DFT results

| formula | system | theory | distance between Se and its 4th closest In neighbour [angstrom] | bond-stretching force constant k between Se and its 4th closest In atom [eV/Å²] |
|---|---|---|---|---|
| bixbyite In<sub>2</sub>O<sub>3</sub> | selenium-on-oxygen substitution, charge-neutral | HSE | 2.55 | 6.9 |